We ran r2SCAN+rVV10 on the 180° domain wall on (010) in polar orthorhombic (Pca21) HfO2 (with the tetragonal pattern reversed and the polar layers shifted by half a cell) (remark: not checked against measurements) and found that its ΔP across the wall (O staying in its cation tetrahedron) is 108.0 μC/cm² and its expansion perpendicular to the domain wall is 3 pm.
We ran rev-vdW-DF2 on an adlayer of SiH3 on Si-terminated C54-TiSi2(111) (1.36 nm² cell) and found that its Φ(θ = 0.7 nm⁻²) is 4.53 eV, its mean net charge per adsorbate from Bader analysis, coverage 0.7 per nm² is -0.10 e, its Φ(θ = 2.9 nm⁻²) is 4.33 eV, its mean net charge per adsorbate from Bader analysis, coverage 2.9 per nm² is -0.18 e, its Φ(θ = 4.4 nm⁻²) is 4.72 eV and its mean net charge per adsorbate from Bader analysis, coverage 4.4 per nm² is -0.17 e.
We ran r2SCAN+rVV10 on wurtzite-type AlN with calcium substituted on 8.33% and titanium on 8.33% of the cation sites ((0001) film, equibiaxial strain +1%, one SQS realization, cell contents Al40Ca4Ti4N48) (remark: not checked against measurements) and found that its open-circuit longitudinal sound velocity along the c axis is 9.71 km s⁻¹.
We ran rev-vdW-DF2 on the reaction SiCH3* → CH3* + Si* on Si-terminated IrSi(011) (axes b < a < c) (remark: this method missed its lab check) and found that its activation barrier relative to the adsorbed reactant is 1.19 eV.
We ran r2SCAN+rVV10//rev-vdW-DF2 on the reaction Ru(Me-amd)(CO)2* → Ru(CO)2* + Me-amd* on Al-terminated RuAl(100) (Me-amd: N,N'-dimethylacetamidinate) (remark: the same calculation in rev-vdW-DF2 missed its lab check; no saddle, as the path falls straight to the products) and found that its energy barrier of the proposed pathway from the adsorbed reactant is 0.28 eV.
We ran LAK on r2SCAN geometries on a Zn atom (bonded to 4 O; to 5 O without the defect; 2.48 Å from the defect) at an O vacancy (charge 0; the missing O was bonded to 1 In and 3 Zn; nearest metals Zn at 1.7 Å, Zn at 1.9 Å, In at 2.0 Å, Zn at 2.5 Å and Ga at 3.5 Å) in amorphous form of InGaZnO4 (remark: such values missed their lab check; a learned potential made the glass; it may ionize in a larger cell) and found that its C_Q(⁶⁷Zn) is 29.6 MHz.
When a neutral Sn atom on Si's site in +1.5% biaxially strained Si(001)-2×1 with H termination (periodic cell with a 2.44 nm² cross section) is calculated with r2SCAN+rVV10, the Hirshfeld charge of the Sn atom (in the top atomic layer) is 0.16 e, the Hirshfeld charge of the Sn atom (in the second atomic layer) is 0.08 e, the Hirshfeld charge of the Sn atom (in the third atomic layer (between the dimer rows)) is 0.09 e, the Hirshfeld charge of the Sn atom (in the third atomic layer (under a dimer row)) is 0.08 e, the Hirshfeld charge of the Sn atom (in the fourth atomic layer (between the dimer rows)) is 0.09 e and the Hirshfeld charge of the Sn atom (in the fourth atomic layer (under a dimer row)) is 0.07 e.
When EtNH2 adsorbed on Ru(0001), with a full layer of H in fcc hollows (0.99 intact molecules per nm²) is calculated with rev-vdW-DF2 (remark: not checked against measurements), the adsorption energy (negative if bound) is -0.56 eV.
When CH3CCH on the mixed aluminum/nickel-terminated NiAl (110) surface is calculated with detailed balance with unit sticking on rev-vdW-DF2 (remark: this method missed its lab check on binding energies), the log10 k_des(200 °C) in s⁻¹ is -3.4, the log10 k_des(300 °C) in s⁻¹ is 0.2 and the log10 k_des(400 °C) in s⁻¹ is 2.7.
We ran r2SCAN+rVV10 on the etch step Cl2(g) → Cl (near the surface, with no covalent bond to it) + Cl (on a further Si), with none of the surface's bonds parted (the first reaction of Cl2 near the Si-Ge back bond of (*Ge)SiCl3; once the site has reacted with 2 Cl2; Ge in place of three of the site's Si neighbours) on Si(100)-(2×1):Cl with one Cl on each dimer atom (lateral cell area of 1.18 nm²) (remark: not checked against measurements; includes the strain of a crowded layer) and found that its initial-state adsorption energy E_ads (negative values indicate binding) is -0.20 eV.
We ran transition-state theory on optB88-vdW//r2SCAN+rVV10 on the reaction O-H* + HfI4 → O-HfI3* + HI at a full inhibitor layer of trimethoxy(propyl)silane (bound by Si(nPr)(OMe)3 + H* → SiC5H13O2* + CH4O; 2.8 per nm²) on a-SiO2 with a surface OH coverage of 4.1 per nm² (A = 1.45 nm², P = 10 Pa) (remark: not checked against measurements; one patch of a glass that a learned potential made; the slab has a lower form; with estimated vibrations) and found that its activation energy of the reaction from the adsorbed state, from the local Arrhenius slope at 250 °C is 1.82 eV, its common logarithm of the forward reaction rate coefficient (per second, from the adsorbed state) at 250 °C is -4.5, its log10 of the back-reaction rate constant in s⁻¹ at 250 °C is 12.5 and its log10 of the reactive sticking coefficient at 250 °C is -16.9.
When a Zn atom (bonded to 4 O; 3.08 Å from the defect) at an O vacancy holding one H (charge -1; as H on metal; the missing O was bonded to 2 Ga and 1 Zn; nearest metals Ga at 1.4 Å, Zn at 1.5 Å, Ga at 2.1 Å, Zn at 3.1 Å and Ga at 3.3 Å) in amorphous Ga-Zn mixed oxide with a molar Ga-to-Zn ratio of 2:1 is calculated with r²SCAN (remark: not checked against measurements; a learned potential made the glass; metals trap two of the electrons, and in HSE06 such forms are almost never as stable as charge +1; without the cell's charged background, about 0.2 eV higher per unit of positive charge; with the core hole its sign may differ), the initial-state Zn 1s core-level shift (CLS) from the mean Zn binding energy in the defect-free film is 0.13 eV and the initial-state zinc 1s core-electron binding energy minus that of the same atom without the defect is -0.01 eV.
We ran r2SCAN-D4//ωB97X-D3(BJ) on the gas-phase dissociation SiMe(NHMe) → SiMe + NHMe (remark: not checked against measurements) and found that its BDE(0 K) is 4.08 eV.
We ran r²SCAN on a defect pair of O-site S and the H interstitial in wurtzite ZnO (space group P63mc, no. 186) (charge +1, Cs symmetry, atom: the defect's H, with 1 O as neighbours) (remark: further local modes may be missing) and found that its maximum eigenvalue of the atom's 3×3 on-site Hessian block (all other atoms frozen) is 42.2 eV/Å², its self-force constant along the middle principal axis with the rest of the lattice frozen is 2.68 eV/Å², its on-site IFC (softest axis, other atoms fixed) is 1.83 eV/Å² and its harmonic zero-point energy difference (H minus D) is 87 meV.
We ran ωB97M-V without VV10//ωB97X-D3(BJ) on gaseous WCl2(OH) (name: dichloro(hydroxo)tungsten) and found that its magnitude of the dipole moment is 2.05 D.
When a substrate-free film of 10 cation layers cut parallel to (11-20) from a wurtzite-type AlN crystal (P63mc) (27 Å² surface cell, 3 H2O added to each of the top and bottom faces) is calculated with r2SCAN+rVV10 (remark: not checked against measurements), the average bond length d_avg in cation layer 1 from the surface (mean of both sides of the slab) is 1.795 Å, the average bond length d_avg in cation layer 2 from the surface (mean of both sides of the slab) is 1.850 Å, the average bond length d_avg in cation layer 3 from the surface (mean of both sides of the slab) is 1.883 Å, the average bond length d_avg in cation layer 4 from the surface (mean of both sides of the slab) is 1.889 Å and the average bond length d_avg in cation layer 5 from the surface (mean of both sides of the slab) is 1.887 Å.
When the gas-phase reaction AlMeCl2(AsH3) → AlMeCl2 + AsH3 is calculated with a collision-limit estimate on r2SCAN-D4//PBE0-D3(BJ) (remark: not checked against measurements; at the collision or kT/h limit), the upper bound on log10(k∞/s⁻¹) at 400 °C is 13.1.
We ran CCSD(T)//PBE0-D3(BJ) on the gas-phase reaction SnCl3(NCO) → SnCl3 + NCO (remark: not checked against measurements) and found that its enthalpy of bond dissociation at 298 K is 345.4 kJ/mol.
When the reaction B2H6(g) → BH3* + BH3(g) (dissociative adsorption) at the two atoms of one dimer (bare Ge and bare Ge) on otherwise H-passivated Si(001)-2×1 surface with Ge as the topmost atomic layer (2.36 nm² slab cell) is calculated with rev-vdW-DF2//r2SCAN+rVV10 (remark: r2SCAN+rVV10 missed its lab check on barriers; the products lie above the transition state; the saddle covers only part of the step), the energy barrier measured from the adsorbed state is 0.54 eV, the TS energy vs. separated reactants is 0.21 eV and the overall energy barrier including desorption (largest rise from any state to a later one) is 1.03 eV.
When the Si–N bond-breaking step in wet etching of silicon nitride by aqueous HF (SiH-NH at one corner of a Si4(NH)6 cage cluster, H at the others) (microsolvated by 3 extra waters, 1 mol/L etchant, direct reaction without forming an adduct, not the most favorable path found) is calculated with LC-ωPBE-D3(BJ)/SMD//B3LYP-D4 (remark: this method missed its lab check; the vibrations don't confirm a saddle; ωB97M-V's Si-N barriers are far below those from measured etch rates), the largest free energy barrier at 25 °C measured from the reactants or any preceding minimum is 16.3 kJ/mol.
When Hf2CuSi4 (space group Cmcm, no. 63) (at the r2SCAN equilibrium geometry, lattice constants ordered c < a < b) is calculated with LAK + Boltzmann transport with a constant mean free path (remark: the same calculation in r2SCAN missed its lab check; so anisotropic that a polycrystal's value can lie far from the mean), the nH(295 K) from the magnitude of the mean Hall coefficient is 1.00 ×10²² cm⁻³ and the Hall mobility at 295 K normalized to a 1 nm mean free path is 2.74 cm2/V·s.
We ran ωB97M-V//ωB97X-D3(BJ) on the gas-phase ion-pair formation e⁻ + SiMe3(NC4H8) → SiMe3⁻ + NC4H8⁺ (rearranged) + e⁻ (ligand: pyrrolidino) (remark: not checked against measurements) and found that its thermochemical threshold Eth(0 K) is 8.39 eV.
We ran a mean-field microkinetic model on r2SCAN+rVV10//rev-vdW-DF2 (worse than guessing on published processes) on thermal Rh ALD on Rh(111) (Rh(acac)3 + CH3OH) (doses: 10 Pa for 2 s then 100 Pa for 10 s, with 5 s purges, acac: acetylacetonate) (remark: this model missed its lab check; the model has no sink for the precursor's carbon, so any that stays limits growth; the slab's lower magnetic state isn't used; no growth of Rh, with solid C favoured; that may be false, as this functional puts deposition too far uphill) and found that its net Rh growth per cycle at 100 °C is 0.00 atoms/nm², its net Rh growth per cycle at 200 °C is 0.00 atoms/nm², its net Rh growth per cycle at 300 °C is 0.00 atoms/nm² and its net Rh growth per cycle at 400 °C is 0.00 atoms/nm².
We ran RPBE//rev-vdW-DF2 on adsorbed cyclic CCCHCHCH on the IrAl(110) surface exposing both Al and Ir (remark: the same calculation in rev-vdW-DF2 missed its lab check) and found that its formation energy referenced to gas-phase CH4 and H2 is 7.41 eV.